Calculated properties

4H-carborundum, Cl-on-C substitution adjacent to a Be-on-Si substitution, on the hexagonal site of C and the quasi-cubic site of Si, magnetic moment 0 μB at charge +1 and 1 μB at charge 0, metastable configuration at charge +1; r2SCAN + one-dimensional multiphonon theory with HSE06 coupling (remark: depends on the cell's size; the carrier changes its orbital on the way; other routes probably dominate; such values missed their lab check badly, and real capture can be far faster); direct multiphonon capture cross-section at 300 K (hole capture at charge 0) 6.2e-22 cm²
monoclinic hafnium(IV) oxide (space group P2₁/c), O vacancy adjacent to a Ti-on-Hf substitution, at the O site with 3 Hf neighbors (average distance 2.08 Å), spin moment 2 μB in the 0 charge state and 1 μB in the -1 charge state, with the -1 charge state in a metastable structure; r2SCAN + one-dimensional multiphonon theory with HSE06 coupling (remark: the spin is unsure; such values missed their lab check badly, and real capture can be far faster); direct multiphonon capture cross-section at 300 K (electron capture at charge 0) 4.1e-16 cm²
wurtzite gallium mononitride (space group P6₃mc), N vacancy adjacent to a Ge-on-Ga substitution, spin state with total moment 0 μB for defect charge +2 and 1 μB for defect charge +1, metastable form of the defect at charge +1; HSE06 + one-dimensional multiphonon theory (remark: the pair isn't bound at some charges; from an extrapolated curve; such values missed their lab check badly, and real capture can be far faster); direct multiphonon capture cross-section at 300 K (electron capture at charge +2) 1.4e-13 cm²; direct multiphonon capture cross-section at 150 K (electron capture at charge +2) 2.6e-13 cm²; direct multiphonon capture cross-section at 450 K (electron capture at charge +2) 9.2e-14 cm²; direct multiphonon capture coefficient at 300 K (electron capture at charge +2) 3.6e-06 cm³/s; activation energy of the capture cross-section near 300 K (electron capture at charge +2) -0.02 eV
InGaZnO4 (space group P2/m), Sn on Ga's site next to a vacancy of In, with its cations ordered, on the In site with 6 O neighbours at a mean 2.19 Å, net spin 2 μB at charge +2 and 1 μB at charge +1; HISS + one-dimensional multiphonon theory with HSE06 coupling (remark: the same atoms are lower as another defect; such values missed their lab check badly, and real capture can be far faster); direct multiphonon capture cross-section at 300 K (hole capture at charge +1) 1.1e-18 cm²
rutile (titanium(IV) oxide), Pd-on-Ti substitution, spin magnetic moments of 0 and 1 μB in charge states 0 and -1, respectively; HSE06 + one-dimensional multiphonon theory (remark: depends on the cell's size; from an extrapolated curve; such values missed their lab check badly, and real capture can be far faster); direct multiphonon capture cross-section at 300 K (electron capture at charge 0) 4.1e-17 cm²; direct multiphonon capture cross-section at 150 K (electron capture at charge 0) 4e-17 cm²; direct multiphonon capture cross-section at 450 K (electron capture at charge 0) 5e-17 cm²; direct multiphonon capture coefficient at 300 K (electron capture at charge 0) 5e-10 cm³/s; activation energy of the capture cross-section near 300 K (electron capture at charge 0) 0.01 eV
baddeleyite (zirconium(IV) oxide), As-on-O substitution, O site, CN = 4 (Zr), d_avg = 2.21 Å, M = 1 μB (q = +4), 0 μB (q = +3); HSE06 + one-dimensional multiphonon theory (remark: it has rearranged away from the named sites; one charge is never the lowest (negative U); the host also self-traps holes; the repulsion is overstated; depends on where the coupling is taken; such values missed their lab check badly, and real capture can be far faster); direct multiphonon capture cross-section at 300 K (hole capture at charge +3) 1.6e-23 cm²; direct multiphonon capture cross-section at 450 K (hole capture at charge +3) 2.7e-22 cm²; direct multiphonon capture coefficient at 300 K (hole capture at charge +3) 9.9e-17 cm³/s; activation energy of the capture cross-section near 300 K (hole capture at charge +3) 0.19 eV
alpha-aluminum(III) oxide (space group R3̄c), As-on-O substitution, spin magnetic moments of 0 and 1 μB in charge states +1 and 0, respectively; HSE06 + one-dimensional multiphonon theory (remark: a lower electronic state was found; one vibration describes it poorly; other routes probably dominate; depends on where the coupling is taken; such values missed their lab check badly, and real capture can be far faster); direct multiphonon capture cross-section at 300 K (electron capture at charge +1) 4.1e-19 cm²; direct multiphonon capture cross-section at 150 K (electron capture at charge +1) 1.9e-19 cm²; direct multiphonon capture cross-section at 450 K (electron capture at charge +1) 1.2e-18 cm²; direct multiphonon capture coefficient at 300 K (electron capture at charge +1) 7.7e-12 cm³/s; activation energy of the capture cross-section near 300 K (electron capture at charge +1) 0.05 eV
beta-trisilicon tetranitride, Hf-on-Si substitution adjacent to a C-on-Si substitution, spin magnetic moments of 0 and 1 μB in charge states 0 and -1, respectively; HSE06 + one-dimensional multiphonon theory (remark: depends on where the coupling is taken; such values missed their lab check badly, and real capture can be far faster); direct multiphonon capture cross-section at 300 K (electron capture at charge 0) 2.4e-21 cm²; direct multiphonon capture cross-section at 150 K (electron capture at charge 0) 2e-21 cm²; direct multiphonon capture cross-section at 450 K (electron capture at charge 0) 4.4e-21 cm²; direct multiphonon capture coefficient at 300 K (electron capture at charge 0) 3.3e-14 cm³/s; activation energy of the capture cross-section near 300 K (electron capture at charge 0) 0.02 eV
ZB indium monophosphide, In-on-P antisite defect, spin magnetic moments of 2 and 1 μB in charge states 0 and -1, respectively; r2SCAN + one-dimensional multiphonon theory with HSE06 coupling (remark: from an extrapolated curve; other routes probably dominate; such values missed their lab check badly, and real capture can be far faster); direct multiphonon capture cross-section at 300 K (electron capture at charge 0) 5.3e-19 cm²; direct multiphonon capture cross-section at 300 K (hole capture at charge -1) 4.8e-19 cm²
rutile tin(IV) oxide, Cr-on-Sn substitution, spin magnetic moments of 1 and 2 μB in charge states +1 and 0, respectively; HISS + one-dimensional multiphonon theory with HSE06 coupling (remark: the spin is unsure; other routes probably dominate; such values missed their lab check badly, and real capture can be far faster); direct multiphonon capture cross-section at 300 K (hole capture at charge 0) 1.1e-18 cm²
MgO (space group Fm-3m), interstitial O, net spin 1 μB at charge +1 and 0 μB at charge 0; r2SCAN + one-dimensional multiphonon theory with HSE06 coupling (remark: from an extrapolated curve; other routes probably dominate; such values missed their lab check badly, and real capture can be far faster); direct multiphonon capture cross-section at 300 K (hole capture at charge 0) 1.1e-19 cm²
zinc-blende AlAs (space group F-43m), Ge on Al's site, net spin 0 μB at charge +1 and 1 μB at charge 0; HISS + one-dimensional multiphonon theory with HSE06 coupling (remark: other routes probably dominate; such values missed their lab check badly, and real capture can be far faster); direct multiphonon capture cross-section at 300 K (electron capture at charge +1) 6.1e-19 cm²
monoclinic gallium sesquioxide, Ga vacancy adjacent to a S-on-O substitution, CN(Ga site) = 4 O at 1.84 Å on average, CN(O site) = 3 Ga at 1.87 Å on average, total moment 1 μ_B in the +2 charge state and 0 μ_B in the +1 charge state, using the metastable structure of the +1 charge state; HISS + one-dimensional multiphonon theory with HSE06 coupling (remark: it has rearranged away from the named sites; one charge is never the lowest (negative U); the same atoms are lower as another defect; near or past the s-wave limit, so it only shows fast capture; such values missed their lab check badly, and real capture can be far faster); direct multiphonon capture cross-section at 300 K (electron capture at charge +2) 3.4e-12 cm²
diamond cubic Si (space group Fd-3m), As on Si's site next to interstitial Cl, net spin 1 μB at charge +1 and 0 μB at charge 0, in a metastable form at charge +1; HISS + one-dimensional multiphonon theory with HSE06 coupling (remark: it has rearranged away from the named sites; one charge is never the lowest (negative U); such values missed their lab check badly, and real capture can be far faster); direct multiphonon capture cross-section at 300 K (hole capture at charge 0) 1.1e-14 cm²
ordered Hf₀.₅Zr₀.₅O₂ (space group Pc), Rh-on-Hf substitution, spin magnetic moments of 0 and 1 μB in charge states -1 and -2, respectively; r2SCAN + one-dimensional multiphonon theory with HSE06 coupling (remark: from an extrapolated curve; depends on where the coupling is taken; such values missed their lab check badly, and real capture can be far faster); direct multiphonon capture cross-section at 300 K (electron capture at charge -1) 9.7e-17 cm²
zinc-blende gallium(III) antimonide, Ti-on-Ga substitution, spin magnetic moments of 1 and 2 μB in charge states 0 and -1, respectively; r2SCAN + one-dimensional multiphonon theory with HSE06 coupling (remark: other routes probably dominate; such values missed their lab check badly, and real capture can be far faster); direct multiphonon capture cross-section at 300 K (electron capture at charge 0) 4.5e-18 cm²
α-quartz SiO2 (space group P3221), C on Si's site next to a vacancy of O, net spin 1 μB at charge +1 and 0 μB at charge 0, in a metastable form at charge 0; HISS + one-dimensional multiphonon theory with HSE06 coupling (remark: one charge is never the lowest (negative U); one vibration describes it poorly; from an extrapolated curve; other routes probably dominate; such values missed their lab check badly, and real capture can be far faster); direct multiphonon capture cross-section at 300 K (hole capture at charge 0) 2.8e-15 cm²
cubic diindium trioxide, In vacancy adjacent to a Sn-on-In substitution, at In sites with 6 O neighbors (average 2.18 Å) and 6 O neighbors (average 2.19 Å), spin moment 2 μB in the +2 charge state and 1 μB in the +1 charge state; HISS + one-dimensional multiphonon theory with HSE06 coupling (remark: the host also self-traps holes; the repulsion is overstated; such values missed their lab check badly, and real capture can be far faster); direct multiphonon capture cross-section at 300 K (hole capture at charge +1) 3.5e-20 cm²
antiferrodistortive strontium titanium trioxide, Ni-on-Ti substitution, spin magnetic moments of 1 and 2 μB in charge states -1 and -2, respectively; HISS + one-dimensional multiphonon theory with HSE06 coupling (remark: one charge is never the lowest (negative U); a lower electronic state was found; depends on the cell's size; may include a distortion of the host itself; other routes probably dominate; such values missed their lab check badly, and real capture can be far faster); direct multiphonon capture cross-section at 300 K (hole capture at charge -2) 3.4e-15 cm²
zinc-blende gallium monoarsenide (space group F4̄3m), Pd-on-Ga substitution, spin magnetic moments of 2 and 1 μB in charge states -1 and -2, respectively; HISS + one-dimensional multiphonon theory with HSE06 coupling (remark: the spin is unsure; from an extrapolated curve; such values missed their lab check badly, and real capture can be far faster); direct multiphonon capture cross-section at 300 K (electron capture at charge -1) 2.2e-19 cm²
cubic scandium sesquioxide (space group Ia3̄), Sc vacancy, at the Sc site with 6 O neighbors (average distance 2.12 Å), spin moment 0 μB in the -1 charge state and 1 μB in the -2 charge state, with the -2 charge state in a metastable structure; r2SCAN + one-dimensional multiphonon theory with HSE06 coupling (remark: one charge is never the lowest (negative U); the carrier changes its orbital on the way; one vibration describes it poorly; from an extrapolated curve; such values missed their lab check badly, and real capture can be far faster); direct multiphonon capture cross-section at 300 K (electron capture at charge -1) 6.3e-20 cm²
argutite (germanium(IV) oxide), Ni-on-Ge substitution, spin magnetic moments of 1 and 2 μB in charge states -1 and -2, respectively; r2SCAN + one-dimensional multiphonon theory with HSE06 coupling (remark: other routes probably dominate; depends on where the coupling is taken; such values missed their lab check badly, and real capture can be far faster); direct multiphonon capture cross-section at 300 K (electron capture at charge -1) 1.4e-23 cm²
zinc-blende gallium monophosphide, Hf-on-Ga substitution, spin magnetic moments of 1 and 2 μB in charge states 0 and -1, respectively; r2SCAN + one-dimensional multiphonon theory with HSE06 coupling (remark: such values missed their lab check badly, and real capture can be far faster); direct multiphonon capture cross-section at 300 K (electron capture at charge 0) 2.2e-15 cm²
hexagonal lanthanum sesquioxide, Ge-on-La substitution, spin magnetic moments of 0 and 1 μB in charge states -1 and -2, respectively; HISS + one-dimensional multiphonon theory with HSE06 coupling (remark: one charge is never the lowest (negative U); one vibration describes it poorly; such values missed their lab check badly, and real capture can be far faster); direct multiphonon capture cross-section at 300 K (electron capture at charge -1) 1.1e-24 cm²
CuAu-type In₀.₅Ga₀.₅As, Pd-on-Ga substitution, spin magnetic moments of 0 and 1 μB in charge states +1 and 0, respectively; r2SCAN + one-dimensional multiphonon theory with HSE06 coupling (remark: from an extrapolated curve; other routes probably dominate; such values missed their lab check badly, and real capture can be far faster); direct multiphonon capture cross-section at 300 K (electron capture at charge +1) 2e-21 cm²
2H-aluminium nitride, As-on-N substitution, spin magnetic moments of 2 and 1 μB in charge states +2 and +1, respectively; DD-r2SCAN + one-dimensional multiphonon theory with HSE06 coupling (remark: the spin is unsure; from an extrapolated curve; other routes probably dominate; such values missed their lab check badly, and real capture can be far faster); direct multiphonon capture cross-section at 300 K (hole capture at charge +1) 2.2e-21 cm²